Computed values

compound, space group, system, theory, result
ZnNi4Sc, "F-43m, #216", -, PBEsol+DMFT, largest long-lived d-shell local moment in the paramagnetic state 0.097 μB; largest equal-time local magnetic moment of any d shell 0.992 μB; quasi-particle mass in units of the bare band mass 1.504
InPbCsBr5Cl, "P1, #1", under an applied pressure of 1.5 GPa, r2SCAN, conduction-band effective mass 0.71 m_0
Cu3Na2O4, "Immm, #71", -, r2SCAN, DOS within ~0.2 eV of EF 0.519 states/eV per atom
Sb2GaP3, Immm, -, r2SCAN-L, computed Eg 0.0 eV